## Zr2AuC (space group P2_1/m, No. 11), neutral Au vacancy, 32-atom supercell, referenced to the pure elements
DFT (r2SCAN) results
defect formation enthalpy ΔH_f: 2.03 eV

## Nb4VC5 (space group C2/m, No. 12)
HSEsol results
calculated E_g: 0.00 eV

## chalcopyrite CdSiP2, Br on the P site, 1 out of 16
SCAN+rVV10 results
remark: doubtful: it includes the strain energy of another functional's geometry
substitution energy E_sub: 1.62 eV

## Pd15AgSn4 (space group P4/mmm, No. 123), Bi on the Sn site (site 2 of 2), 1 out of 8
DFT (r2SCAN) results
average DOS within approximately ±0.4 eV of the Fermi level: 0.562 states/eV per atom

## W2SeTe3, two-dimensional crystal
TM results
remark: doubtful
ionization energy: 4.98 eV

## C40 CrSi2 (space group P6_222, No. 180), Au on the Si site, 1 out of 18
r²SCAN+rVV10 results
cell spin magnetic moment: 3 μB
max. atomic spin moment m_s: 0.910 μB

## YMnSiN, thin film exposing the (100) face, roughly 7 angstroms thick, using the ordered phase's crystallographic axes
DFT (r2SCAN) results
workfunction: 3.74 eV

## Hf3Ni2Si4 (space group C2/m), As substituting for Si (3-fold site), 1 in 12
vdW-DF3-opt2 results
remark: doubtful: it includes the strain energy of another functional's geometry
substitution energy E_sub: 0.85 eV